DFT results

orthorhombic Ti₂TaNbO₈(001) slab (Immm), 10.1 Å thick film / GGA-PBEsol / WF: 4.20 eV
YAuCuIn, (110) film, about 10 Å thick / DFT-LDA / WF: 3.64 eV
trigonal CrTi₂MoN₄(112̄0) slab (P3m1), 5.6 Å thick film / GGA-PBEsol / WF: 3.70 eV
tetragonal WFe₅Al₄(101) slab (P4/mmm), 11.3 Å thick film / r²SCAN / WF: 4.24 eV
tetragonal LaIrRhSnP(100) slab (P4/nmm), 6.2 Å thick film / r2SCAN+SOC / WF: 3.95 eV
trigonal FeCoNi₂(112̄0) slab (P3̄m1), 3.7 Å thick film / HSE (remark: doubtful: the run may have ended in a false, metastable or unconverged electronic or spin state) / WF: 4.02 eV
ScPtGaAl, (110) film, about 12 Å thick (on the ordered crystal's own axes), with Zr for the outermost Sc / r²SCAN / WF: 3.48 eV
trigonal LaZrPd₂Sb₂(112̄0) slab (P3̄m1), 9.1 Å thick film / r2SCAN+SOC / WF: 3.65 eV
BaAuSn (P63/mmc), (11-20) surface, 9.4 Å film / rev-vdW-DF2 / WF: 3.64 eV
tetragonal Sr₂Pd₄P₃(100) slab (I4̄m2), 8.4 Å thick film / HSE / WF: 3.68 eV
YMnGe, (001) film, about 14 Å thick (on the ordered crystal's own axes) / GGA-PBEsol / WF: 2.96 eV
tetragonal Ta₃VW₂(110) slab (P4/mmm), 4.5 Å thick film / r²SCAN / WF: 4.61 eV